Calculated properties

Crystal	Symmetry	Case	experiment	Theory	Computed bandgap [eV]
monoclinic Na5AuCl4	C2/m, monoclinic	-	-	HSE06 hybrid DFT	3.25
trigonal Cr2Ga2Se5	P-3m1, trigonal	-	-	r2SCAN+rVV10	0.00
B2 strontium monoxide	-	-	SrO (Fm-3m): band gap 5.8 eV	HSE06 hybrid DFT	4.28
tetragonal Al2SSe2	I41md, tetragonal	P = 2 GPa	-	MN12-SX	3.40
tetragonal Co2RuNi2Al5	P4mm, tetragonal	-3% strain applied along the [001] axis	-	r2SCAN meta-GGA	0.00
monoclinic Pd6Ni	C2/m, monoclinic	-	-	HSE06 hybrid DFT	0.00
BaSbTe2F	P4/mmm	-	-	HSE06 hybrid DFT	0.00
triclinic C4H4Br2	P-1, triclinic	in the unit cell of C4H4I2	-	MS-PBEl	3.29